Computed values

compound; space group; system; functional; remark; lowest stable charge state [e]
YAl3N4; Cm; Pd on Y's site, an ordered alloy; DD-RSH-CAM; "a charge may not be stable; a further charge may be stable"; -3
rutile MgF2; P42/mnm; Se on F's site; r2SCAN with HSE06 band edges; "a further charge may be stable; this method missed its lab check"; -1